DFT results

When a La3MgO(100) slab [#221] is calculated with r²SCAN (remark: on the La2O side of (100), with the saddle 2.35 eV below the gas), the dissociative adsorption barrier of gas-phase N2 (r2SCAN) is 0.00 eV.

When Li10Zn4O9 [#137] is calculated with HSE06, the calculated Eg^dir is 4.14 eV.